Simulation summary

- otherwise H-terminated Si(001)-2×1, band of the Ge-Si stretch of SiH3 bonded to Ge (2 modes per cell) at the reacting site after the step Si2H6(g) → SiH3* + SiH3* (at the two atoms of one dimer (bare Ge and bare Ge)), lateral cell size 2.4 nm²: rev-vdW-DF2 (remark: the product may have lower forms) intensity-weighted ⟨ν̃_harm⟩ 336 cm^-1
- (101) surface of α-cristobalite SiO2 with 4.9 Q³ silanols/nm², band of the rock of CH3 bonded to N (the 3rd highest in wavenumber of 3 such; 4 modes per cell) at the reacting site before the step O-Hf(C5H5)(NMe2)2* → O-HfH(C5H5)(NMe2)* + MeN=CH2 (earlier: HfCp(NMe2)3 binds at O-H and loses NMe2 as HNMe2), lateral cell size 1.6 nm²: r2SCAN+rVV10 (remark: such values missed their lab check in r2SCAN+rVV10) intensity-weighted ⟨ν̃_harm⟩ 1079 cm^-1, vibrational wavenumber in the harmonic approximation with hydrogen exchanged for deuterium 826 cm^-1